Calculated properties

crystal  symmetry  theory  E_form [eV/atom]
orthorhombic HfScGaAl  Imma  DFT-PBE  -0.4